According to harmonic transition-state theory on r²SCAN+rVV10//rev-vdW-DF2, the surface reaction Ru(CH₂CHCHCH₂)* + O* ⟶ Ru(CH₂CHCHCH)* + OH* on the Ru(101̄1) slab (remark: the same calculation in rev-vdW-DF2 missed its lab check on barriers) has a log10 of the site-normalized forward rate constant in s⁻¹ at unit coverages, 200 °C of -0.8, a log10 of the site-normalized forward rate constant in s⁻¹ at unit coverages, 300 °C of 1.6, a log10 of the site-normalized forward rate constant in s⁻¹ at unit coverages, 400 °C of 3.3 and a log10 of the reverse reaction rate per site in s⁻¹ at unit coverages and 300 °C of 2.4. According to harmonic transition-state theory on optB88-vdW//rev-vdW-DF2, the reaction SiC* → C* + Si* on Si-terminated CoSi2(111) (remark: the same calculation in rev-vdW-DF2 missed its lab check on barriers) has a log10 of the forward rate constant in s⁻¹ at 200 °C of 2.4, a log10 of the forward rate constant in s⁻¹ at 300 °C of 4.2 and a log10 of the forward rate constant in s⁻¹ at 400 °C of 5.5. According to harmonic transition-state theory on RPBE//rev-vdW-DF2, the reaction Al(C2H5)(EtCp)* → Al(EtCp)* + C2H5* on Al/Ni-terminated NiAl(110) has a log10 of the forward rate constant in s⁻¹ at 200 °C of 9.2, a log10 of the forward rate constant in s⁻¹ at 300 °C of 9.7, a log10 of the forward rate constant in s⁻¹ at 400 °C of 10.0 and a log10 of the reverse reaction rate per site in s⁻¹ at unit coverages and 300 °C of 6.4. At the harmonic transition-state theory on rev-vdW-DF2 level, the reaction CH3CHCH* → CH3CCH* + H* on Mo(321) (remark: this method missed its lab check on barriers; no saddle was found on the path) shows a log10 of the forward rate constant in s⁻¹ at 200 °C of 12.0, a log10 of the forward rate constant in s⁻¹ at 300 °C of 12.4, a log10 of the forward rate constant in s⁻¹ at 400 °C of 12.8 and a log10 of the reverse reaction rate per site in s⁻¹ at unit coverages and 300 °C of 2.5. According to harmonic transition-state theory on RPBE//rev-vdW-DF2, the formation of iPr-amd* and BH* from BHN(C(CH₃)(NCH(CH₃)₂))(CH(CH₃)₂)* on the (0001) surface of cobalt (iPr-amd: N,N'-diisopropylacetamidinate) has a log10 of the forward rate constant in s⁻¹ at 200 °C of -4.1, a log10 of the forward rate constant in s⁻¹ at 300 °C of -1.2, a log10 of the forward rate constant in s⁻¹ at 400 °C of 0.9 and a log10 of the reverse reaction rate per site in s⁻¹ at unit coverages and 300 °C of 6.9. At the harmonic transition-state theory on RPBE//rev-vdW-DF2 level, cleavage of fluorine from surface-bound SiH₂F₂, with SiH₂F and F both staying adsorbed, on tetragonal WSi₂(112) terminated by silicon shows a log10 of the forward rate constant in s⁻¹ at 200 °C of 3.2, a log10 of the forward rate constant in s⁻¹ at 300 °C of 4.5, a log10 of the forward rate constant in s⁻¹ at 400 °C of 5.5, a log10 of the reverse reaction rate per site in s⁻¹ at unit coverages and 300 °C of -3.3 and a common logarithm of the reaction probability per molecule striking the surface from the gas at 300 °C of -11.6. According to harmonic transition-state theory on optB88-vdW//rev-vdW-DF2, dissociation of adsorbed Al(C₂H₅)₃Br into Al(C₂H₅)₃* and Br* on Al-terminated Al₃Ta(110) (remark: the same calculation in rev-vdW-DF2 missed its lab check on barriers; the barrier may be too low, as DFT didn't follow the whole path) has a log10 of the forward rate constant in s⁻¹ at 200 °C of 8.7, a log10 of the forward rate constant in s⁻¹ at 300 °C of 9.4, a log10 of the forward rate constant in s⁻¹ at 400 °C of 10.0 and a log10 of the reverse reaction rate per site in s⁻¹ at unit coverages and 300 °C of 8.4. According to harmonic transition-state theory on r²SCAN+rVV10//rev-vdW-DF2, the Al(CH₃)Cl* → AlCl* + CH₃* reaction on aluminum-terminated γ-TiAl(110) (remark: the same calculation in rev-vdW-DF2 missed its lab check on barriers; the slab's lower magnetic state isn't used) has a log10 of the forward rate constant in s⁻¹ at 200 °C of 7.9, a log10 of the forward rate constant in s⁻¹ at 300 °C of 8.7, a log10 of the forward rate constant in s⁻¹ at 400 °C of 9.2 and a log10 of the reverse reaction rate per site in s⁻¹ at unit coverages and 300 °C of 11.7. According to harmonic transition-state theory on RPBE//rev-vdW-DF2, the decomposition of adsorbed CH₃N to adsorbed CH₂N and adsorbed H on the silicon-terminated (101̄1) face of hexagonal MoSi₂ has a log10 of the forward rate constant in s⁻¹ at 200 °C of 4.3, a log10 of the forward rate constant in s⁻¹ at 300 °C of 5.8, a log10 of the forward rate constant in s⁻¹ at 400 °C of 6.8 and a log10 of the reverse reaction rate per site in s⁻¹ at unit coverages and 300 °C of 10.0. At the harmonic transition-state theory on r²SCAN+rVV10//rev-vdW-DF2 level, the reaction SiC* → C* + Si* on Rh(211) (remark: the same calculation in rev-vdW-DF2 missed its lab check on barriers; the slab's lower magnetic state isn't used) shows a log10 of the forward rate constant in s⁻¹ at 200 °C of 7.5, a log10 of the forward rate constant in s⁻¹ at 300 °C of 8.5, a log10 of the forward rate constant in s⁻¹ at 400 °C of 9.2 and a log10 of the reverse reaction rate per site in s⁻¹ at unit coverages and 300 °C of -1.2. At the harmonic transition-state theory on optB88-vdW//rev-vdW-DF2 level, the elementary step CH₃C* + * → CH₂C* + H* on Ni(111) (remark: the same calculation in rev-vdW-DF2 missed its lab check on barriers) shows a log10 of the forward rate constant in s⁻¹ at 200 °C of 3.2, a log10 of the forward rate constant in s⁻¹ at 300 °C of 4.8, a log10 of the forward rate constant in s⁻¹ at 400 °C of 6.0 and a log10 of the reverse reaction rate per site in s⁻¹ at unit coverages and 300 °C of 7.0. According to harmonic transition-state theory on optB88-vdW//rev-vdW-DF2, dissociation of adsorbed CH₃CHC into CH₂CHC* and H* on Al-terminated Al₃Ti(110) (remark: the same calculation in rev-vdW-DF2 missed its lab check on barriers) has a log10 of the forward rate constant in s⁻¹ at 200 °C of 1.1, a log10 of the forward rate constant in s⁻¹ at 300 °C of 3.2, a log10 of the forward rate constant in s⁻¹ at 400 °C of 4.8 and a log10 of the reverse reaction rate per site in s⁻¹ at unit coverages and 300 °C of 5.4. At the harmonic transition-state theory on optB88-vdW//rev-vdW-DF2 level, CHCCHC(ads) → 2 CHC(ads) on Cu(111) (remark: the same calculation in rev-vdW-DF2 missed its lab check on barriers) shows a log10 of the forward rate constant in s⁻¹ at 200 °C of 4.1, a log10 of the forward rate constant in s⁻¹ at 300 °C of 5.9, a log10 of the forward rate constant in s⁻¹ at 400 °C of 7.1 and a log10 of the reverse reaction rate per site in s⁻¹ at unit coverages and 300 °C of 6.8. At the harmonic transition-state theory on r²SCAN+rVV10//rev-vdW-DF2 level, dissociation of adsorbed HCN into CN* and H* on Si-terminated Mo₃Si(110) (remark: the same calculation in rev-vdW-DF2 missed its lab check on barriers) shows a log10 of the forward rate constant in s⁻¹ at 200 °C of 3.3, a log10 of the forward rate constant in s⁻¹ at 300 °C of 5.2, a log10 of the forward rate constant in s⁻¹ at 400 °C of 6.5, a log10 of the reverse reaction rate per site in s⁻¹ at unit coverages and 300 °C of 10.3 and a common logarithm of the reaction probability per molecule striking the surface from the gas at 300 °C of 0.0. At the harmonic transition-state theory on RPBE//rev-vdW-DF2 level, dissociation of adsorbed SiHCl₃ into SiHCl₂* and Cl* on Si-terminated NiSi₂(111) (remark: the reactant is unbound in this method, so this means little) shows a log10 of the forward rate constant in s⁻¹ at 200 °C of 3.1, a log10 of the forward rate constant in s⁻¹ at 300 °C of 4.7 and a log10 of the forward rate constant in s⁻¹ at 400 °C of 5.9. At the harmonic transition-state theory on optB88-vdW//rev-vdW-DF2 level, Si(CH₃)₂* → SiCH₃* + CH₃* on Al-terminated θ-CuAl₂(001) (remark: the same calculation in rev-vdW-DF2 missed its lab check on barriers) shows a log10 of the forward rate constant in s⁻¹ at 200 °C of 2.4, a log10 of the forward rate constant in s⁻¹ at 300 °C of 4.2, a log10 of the forward rate constant in s⁻¹ at 400 °C of 5.5 and a log10 of the reverse reaction rate per site in s⁻¹ at unit coverages and 300 °C of 3.6. According to harmonic transition-state theory on r²SCAN+rVV10//rev-vdW-DF2, the IrCl(CO)* fragmentation step giving IrCl* + CO* on an IrAl(110) slab with an Al/Ir mixed termination (remark: the same calculation in rev-vdW-DF2 missed its lab check on barriers) has a log10 of the forward rate constant in s⁻¹ at 200 °C of 2.7, a log10 of the forward rate constant in s⁻¹ at 300 °C of 4.4, a log10 of the forward rate constant in s⁻¹ at 400 °C of 5.7 and a log10 of the reverse reaction rate per site in s⁻¹ at unit coverages and 300 °C of 3.9. According to harmonic transition-state theory on optB88-vdW//rev-vdW-DF2, the reaction cyclo[CH(SiH)CHCHCHCH]* → cyclo[CH(Si)CHCHCHCH]* + H* on Si-terminated TiSi(210) (axes b < c < a) (remark: the same calculation in rev-vdW-DF2 missed its lab check on barriers) has a log10 of the forward rate constant in s⁻¹ at 200 °C of 6.4, a log10 of the forward rate constant in s⁻¹ at 300 °C of 7.6, a log10 of the forward rate constant in s⁻¹ at 400 °C of 8.5 and a log10 of the reverse reaction rate per site in s⁻¹ at unit coverages and 300 °C of 10.2. At the harmonic transition-state theory on RPBE//rev-vdW-DF2 level, the reaction HCl* + O* → OH* + Cl* on Ni-terminated δ-Ni2Si(100) (axes b < a < c) shows a log10 of the site-normalized forward rate constant in s⁻¹ at unit coverages, 200 °C of 11.1, a log10 of the site-normalized forward rate constant in s⁻¹ at unit coverages, 300 °C of 11.3, a log10 of the site-normalized forward rate constant in s⁻¹ at unit coverages, 400 °C of 11.5 and a log10 of the reverse reaction rate per site in s⁻¹ at unit coverages and 300 °C of 3.9. According to harmonic transition-state theory on RPBE//rev-vdW-DF2, *CH₂CHC → *CHCHC + *H on C54-TiSi₂(111) (Si-terminated) has a log10 of the forward rate constant in s⁻¹ at 200 °C of 3.3, a log10 of the forward rate constant in s⁻¹ at 300 °C of 5.0, a log10 of the forward rate constant in s⁻¹ at 400 °C of 6.3 and a log10 of the reverse reaction rate per site in s⁻¹ at unit coverages and 300 °C of 6.1. According to harmonic transition-state theory on RPBE//rev-vdW-DF2, the reaction WO2I2* → WO2I* + I* on W(110) has a log10 of the forward rate constant in s⁻¹ at 200 °C of 10.2, a log10 of the forward rate constant in s⁻¹ at 300 °C of 10.6, a log10 of the forward rate constant in s⁻¹ at 400 °C of 10.9, a log10 of the reverse reaction rate per site in s⁻¹ at unit coverages and 300 °C of 10.4 and a common logarithm of the reaction probability per molecule striking the surface from the gas at 300 °C of 0.0. At the harmonic transition-state theory on r²SCAN+rVV10//rev-vdW-DF2 level, the reaction Ti(N(CH3)2)2(NH3)Cl2* → Ti(N(CH3)2)2(HCl)(NH2)Cl* on N/Ti-terminated TiN(100) (remark: the same calculation in rev-vdW-DF2 missed its lab check on barriers; probably too high; no saddle, and the path may rise further) shows a log10 of the forward rate constant in s⁻¹ at 200 °C of -17.2, a log10 of the forward rate constant in s⁻¹ at 300 °C of -11.6, a log10 of the forward rate constant in s⁻¹ at 400 °C of -7.7 and a log₁₀ of the backward rate constant kb (s⁻¹) at 300 °C of 0.3. At the harmonic transition-state theory on r²SCAN+rVV10//rev-vdW-DF2 level, the carbon-depositing step CCN* → CN* + C* on silicon-terminated NbSi₂(101̄2) (remark: the same calculation in rev-vdW-DF2 missed its lab check on barriers; the surface itself rearranges) shows a log10 of the forward rate constant in s⁻¹ at 200 °C of -3.4, a log10 of the forward rate constant in s⁻¹ at 300 °C of -0.4, a log10 of the forward rate constant in s⁻¹ at 400 °C of 1.7 and a log10 of the reverse reaction rate per site in s⁻¹ at unit coverages and 300 °C of 5.4. At the harmonic transition-state theory on r²SCAN+rVV10//rev-vdW-DF2 level, the CH₃OH* fragmentation step giving CH₃* + OH* on an Al₃Sc(111) slab with an Al/Sc mixed termination (remark: the same calculation in rev-vdW-DF2 missed its lab check on barriers) shows a log10 of the forward rate constant in s⁻¹ at 200 °C of 2.1, a log10 of the forward rate constant in s⁻¹ at 300 °C of 4.1, a log10 of the forward rate constant in s⁻¹ at 400 °C of 5.4, a log10 of the reverse reaction rate per site in s⁻¹ at unit coverages and 300 °C of -10.1 and a common logarithm of the reaction probability per molecule striking the surface from the gas at 300 °C of -3.5.